Q: What does r2SCAN meta-GGA give for Zr2Co2In (P4/mbm) (spin polarization neglected)?
A: The B0 is 144 GPa.

Task: estimate the r2SCAN meta-GGA result for Eu2C6S (P-3m1).
Answer: B0 121 GPa

Q: What does r2SCAN meta-GGA give for Ni6Ge2As (P-62m)?
A: The B0 is 175 GPa.

Task: estimate the r2SCAN meta-GGA result for LaIr2As2 (P4/nmm).
Answer: B0 164 GPa

Task: estimate the r2SCAN meta-GGA result for Li6ZnGe2 (P3m1).
Answer: B0 40 GPa

Task: estimate the r2SCAN meta-GGA result for IrGe (Cmc21).
Answer: B0 191 GPa

Task: estimate the r2SCAN meta-GGA result for EuGa2 (Cmmm).
Answer: B0 52 GPa

Task: estimate the r2SCAN meta-GGA result for Dy4Rh7Sn6 (Im-3m).
Answer: B0 130 GPa